Computed values

r2SCAN+rVV10 run on AlBS3 [Cmc2_1, No. 36] finished: bulk elastic modulus = 51 GPa
r²SCAN run on LaMg8Cu4 [I4/mmm, No. 139] finished: bulk elastic modulus = 58 GPa